Formula; Space group; Functional; Volume [Å³/atom]
Ta4GaTeSe3S4; #160; DFT-PBEsol; 21